First-principles data

| crystal | symmetry | theory | Hill shear modulus [GPa] | Young's modulus E in the Hill approximation [GPa] | maximum phonon frequency at Γ (simulation cell) [cm^-1] | ΔH_mix relative to LuGeS (P4/nmm) and LuSiS (P4/nmm) [meV/atom] | Poisson's ratio (Voigt–Reuss–Hill average) | longitudinal sound velocity v_l (polycrystalline) [km/s] |
|---|---|---|---|---|---|---|---|---|
| Lu4SiGe3S4 | I-42m | MACE-MPA-0 (machine-learned potential) | 59.39 | 148.4 | 278.8 | 0.077 | 0.249 | 4.786 |